{"formula": "N-atom adlayer on TiSi(210) (Si/Ti-terminated)", "case": "axes b < c < a, 10.3 N atoms/nm²", "xc": "r2SCAN+rVV10 on rescaled rev-vdW-DF2 geometries", "remark": "the same calculation in rev-vdW-DF2 missed its lab check on pure metals; the layer reconstructs the surface, and other reconstructions may be lower; metastable, as a structure with one of the layer's atoms under the surface lies lower", "mean adsorption energy per N atom (N taken from gaseous NH3 minus 3/2 H2, negative if exothermic) [eV]": -0.16}
{"formula": "the gas-phase protolysis WO(NH2)Cl3 + NH3 → WO(NH2)2Cl2 + HCl", "xc": "CCSD(T)//ωB97X-D3(BJ)", "remark": "the same calculation in ωB97M-V missed its lab check on transition metals' reaction enthalpies", "reaction enthalpy at 298 K [kJ/mol]": 1.7}
{"formula": "RP-phase Sr5Ti4O13 co-doped with 2 La and 2 Na at the Sr site per 2 f.u.", "case": "lowest-energy arrangement found, stress-free, in P1, axes from the undistorted RP structure with a ≤ b", "xc": "DFT (LDA)", "remark": "not checked against measurements", "lattice constant a [Å]": 3.823, "lattice constant b [Å]": 3.827, "lattice constant c [Å]": 35.592, "volume per formula unit [Å³]": 260.38, "mean bond angle at the anions that join octahedra [degrees]": 166.6, "largest deviation of a cell angle from 90° [degrees]": 0.1}
{"formula": "undercoordinated Ge atom (three bonds to Si, one dangling bond) near the boundary between SiO2 and the (001) surface of relaxed Si0.75Ge0.25", "case": "0.5 Å into the Si0.75Ge0.25 from interface 2, total charge 0, reaction: Ge• + HF → Ge-F + H", "xc": "LC-ωPBE + transition-state theory with a kT/h prefactor", "remark": "one path at one site in one model; the released atom ends up bonded, not free; not checked against measurements", "log10 of the zero-point-corrected forward rate per second (at 125 °C)": -3.8, "log10 of the zero-point-corrected forward rate per second (at 400 °C)": 3.2}
{"formula": "gaseous SnH3(OSiMe3)", "case": "name: trihydrido(trimethylsiloxo)tin", "xc": "binary-encounter-Bethe (BEB) theory on G0W0 levels//ωB97X-D3(BJ)", "remark": "this method missed its lab check", "peak total electron-impact ionization cross section [Å²]": 19.7}
{"formula": "rock-salt CaO with 2 Zn for Ca in 16 formula units", "case": "one quasi-random cell, stress-free, space group Fmm2, pseudocubic axes a ≤ b ≤ c, single domain at 0 K and fixed strain", "xc": "DFT-PBEsol", "remark": "the same calculation in r2SCAN+rVV10 missed its lab check; functionals disagree on whether it's polar; the cell is polar, so this may be a frozen ferroelectric's response", "mean static permittivity": 40.5, "static permittivity along a": 43.0, "static permittivity along b": 39.2, "static permittivity along c": 39.2}
{"formula": "(0001)-oriented wurtzite Al0.67Sc0.33N between shorted (110)-oriented molybdenum electrodes", "case": "8 cation planes thick, ordered alloy with zigzag chains of the rarer cation, at +2% biaxial strain, bcc Mo strained to fit the film, abrupt single-domain model", "xc": "LDA on r2SCAN+rVV10 geometries", "remark": "the same calculation in HSE06 missed its lab check; the electrode is strained by up to 5.7%", "electron barrier (interface that the polarization points away from) [eV]": 0.53, "electron barrier (interface that the polarization points toward) [eV]": 0.73, "hole barrier (interface that the polarization points away from) [eV]": 1.79, "hole barrier (interface that the polarization points toward) [eV]": 1.59}
{"formula": "monoclinic HfO2", "sg": "P21/c", "case": "Nb on Hf's site next to Sr on Hf's site, in its lowest form at each charge", "xc": "DFT-HSE06", "remark": "the supercell may bias an open shell's anisotropy; not checked against measurements", "transition level above the valence band top at a hydrostatic volume change of -1.5% (-1/-2) [eV]": 4.322, "transition level above the valence band top at a hydrostatic volume change of +1.5% (-1/-2) [eV]": 4.231, "transition level above the valence band top at -2% biaxial strain in the (001) plane (-1/-2) [eV]": 4.466, "transition level above the valence band top at +2% biaxial strain in the (001) plane (-1/-2) [eV]": 4.161, "transition level above the valence band top at -1% strain under uniaxial stress along [100] (-1/-2) [eV]": 4.315, "transition level above the valence band top at +1% strain under uniaxial stress along [100] (-1/-2) [eV]": 4.223}
{"formula": "a-InGaZnO4 (low density, 5.53 g/cc)", "case": "Ga atom (bonded to 4 O; 3.09 Å from the defect) at an O vacancy holding two H (charge 0; as two H on metals; the missing O was bonded to 3 In and 1 Ga; nearest metals Ga at 1.9 Å, In at 2.3 Å, In at 2.4 Å, In at 2.8 Å and Zn at 3.3 Å)", "xc": "DFT-r2SCAN", "remark": "such values missed their lab check; a learned potential made the glass; includes a lasting rearrangement of the glass", "quadrupole coupling C_Q of ⁷¹Ga [MHz]": 24.9, "field-gradient asymmetry η": 0.12}
{"formula": "the reaction SiH2Cl2* → SiHCl2* + H* on Si-terminated CoSi2(111) precovered with 0.7 iPr-dad per nm²", "case": "1.49 nm² cell, iPr-dad: 1,4-diisopropyl-1,4-diazabutadiene", "xc": "harmonic transition-state theory on optB88-vdW//rev-vdW-DF2", "remark": "the same calculation in rev-vdW-DF2 missed its lab check on clean surfaces' barriers; the saddle is mainly another motion than the bond's breaking", "log10 of the forward rate constant in s⁻¹ (200 °C)": 7.6, "log10 of the forward rate constant in s⁻¹ (300 °C)": 8.3, "log10 of the forward rate constant in s⁻¹ (400 °C)": 8.9, "log10 of the backward rate constant in s⁻¹ (300 °C, per site at unit coverages)": 0.4, "log10 of the reaction probability per collision from the gas (300 °C, if the layer doesn't block it)": -2.7}
{"formula": "N vacancy with added O near the Si3N4/Si(001) interface", "case": "in the amorphous Si3N4, 2.1 Å away from interface 1", "xc": "DFT-r2SCAN", "remark": "one site in one model; one charge is only metastable; the same calculation in HSE06 missed its lab check", "transition level above valence band of Si (+1/0) [eV]": 1.11}
{"formula": "amorphous In-Ga-Zn-O (In:Ga:Zn = 3:2:1)", "case": "O atom (bonded to 2 In and 1 Ga at 1.84 to 2.15 Å), defect-free quenched configuration #3", "xc": "LAK on r2SCAN geometries", "remark": "such values missed their lab check; a learned potential made the glass", "quadrupole coupling C_Q of ¹⁷O [MHz]": 4.22}